non-crystalline InGaZnO4, In atom (with a share of the trapped electrons; neighbours O at 2.17, 2.18, 2.22 and 2.25 Å; nearest metal In at 2.94 Å; 3.19 Å from the defect) at interstitial H (charge -1; as a hydroxyl; nearest metals Zn at 2.2 Å, Ga at 2.2 Å, Ga at 2.6 Å, Zn at 2.8 Å and In at 3.1 Å) | r2SCAN (remark: a learned potential made the glass; metals trap two of the electrons, and in HSE06 such forms are almost never as stable as charge +1; includes a lasting rearrangement of the glass) | excess s-electron population in the atomic sphere over that of the same atom in the absence of the defect 0.08